First-principles data

We ran r2SCAN molecular dynamics on a struck N lattice atom in Si₃N₄ (β-Si₃N₄ structure, PKA off the threefold axes with 3 Si neighbors, 182-atom supercell, 0 K, recoil direction ~3° from [1̄010] and 55° from the direction to a bonded neighbor, impact parameter 0.5 Å with the N atom 4.1 Å ahead) (remark: not checked against measurements) and found that its E_stored (relaxed defects, E_PKA = 17.2 eV) is 10.36 eV.
We ran DFT-r2SCAN on a struck Si lattice atom in SiGe (space group F4̄3m) (10.9 eV transferred to an atom coordinated to 4 Ge, single event, 144 atoms per cell, 0 K, initial momentum along [0.34 0.92 -1], 49° off the direction to a bonded atom, Si lying 3.8 Å downrange at a lateral offset of 1.0 Å) (remark: not checked against measurements) and found that its stored energy of the relaxed damage is 7.02 eV.
When a struck O lattice atom in MgO (space group Fm3̄m) (27.1 eV transferred to an atom coordinated to 6 Mg, single event, 184 atoms per cell, 0 K, initial momentum along [-0.73 -0.14 -1], 37° off the direction to a bonded atom, O lying 2.9 Å downrange at a lateral offset of 0.6 Å) is calculated with PBEsol on r2SCAN geometries (remark: not checked against measurements), the stored energy of the relaxed damage is 9.31 eV.